H$_{2}$S on θ = 0.25 ML O (fcc hollows, 2×2) on Ir(111), coverage 0.98 per nm², intact by rev-vdW-DF2 => shortest adsorbate–surface S–Ir distance 2.35 Å
clean IrO$_{2}$(110) with adsorbed H$_{2}$S, coverage 0.83 per nm², intact by r²SCAN+rVV10 (remark: the thin slab distorts; at best metastable, as a reacted form is lower in r2SCAN+rVV10) => shortest adsorbate–surface S–Ir distance 2.31 Å, largest change in S-H bond length on adsorption 0.014 Å